First-principles data

We ran PBE on rock salt chromium nitride (remark: not the ground state; doubtful) and found that its D(E) averaged from about 0.2 eV below to about 0.2 eV above EF is 1.161 states/eV per atom.
We ran PBEsol on a two-dimensional crystal of hafnium diselenide (uniaxial strain of +2.4% in the sheet plane, transverse to the shortest primitive vector, no Poisson relaxation) (remark: without LO-TO splitting) and found that its maximum zone-center phonon frequency (no LO-TO splitting) is 221 1/cm.